Simulation summary

Formula	Space group	Functional	Cell volume per atom [Å3/atom]
Cd5S2Se3	I-4m2, No. 119	PBEsol	26.7